Simulation summary

| Formula | Case | Theory | Remark | Result |
|---|---|---|---|---|
| CH3C(C)CCH2 on the (0001) surface of ruthenium | - | RPBE//rev-vdW-DF2 | the same calculation in rev-vdW-DF2 missed its lab check | formation energy relative to CH4(g) and H2(g) 5.52 eV |
| CNC(CH3)NC adsorbed on Rh(111) precovered with 9.9 O per nm² | 1.01 nm² cell | optB88-vdW//rev-vdW-DF2 | the same calculation in rev-vdW-DF2 missed its lab check on clean surfaces; the layer rearranges into a higher form than its reference, and a lower one may exist; the search may have missed a lower arrangement of the layer | formation energy referenced to gas-phase CH4, NH3 and H2 6.43 eV; adsorption energy relative to that on the clean surface (positive = destabilized) 1.80 eV |
| atomic molybdenum on the Mo(110) surface precovered with silicon at 14.3 atoms/nm² | 1.12 nm² surface supercell | rev-vdW-DF2 | this method missed its lab check on clean surfaces; the surface itself rearranges | formation energy relative to Mo(s) 0.07 eV; adsorption energy relative to that on the clean surface (positive = destabilized) -1.05 eV |
| F on O's site in amorphous InGaZnO4 of low density (4.75 g/cm³) | at an O site originally bonded to Ga at 1.82 Å, In at 2.07 Å, In at 2.17 Å, Fermi level at the conduction band minimum, against ½F2 and ½O2 | DD-PBE0 | a learned potential made the glass; not checked against measurements; one site in one model | formation energy in charge state +1 0.11 eV; formation energy in charge state -1 -1.14 eV |
| Ir(CH2CHCH) on the (211) surface of iridium | - | optB88-vdW//rev-vdW-DF2 | the same calculation in rev-vdW-DF2 missed its lab check | formation energy relative to Ir(s), CH4(g) and H2(g) 1.98 eV |
| CH3C(CH2)N(ads) on TaSi2(10-12) with Si termination | - | optB88-vdW//rev-vdW-DF2 | the same calculation in rev-vdW-DF2 missed its lab check; the surface itself rearranges | formation energy referenced to gas-phase CH4, NH3 and H2 1.64 eV |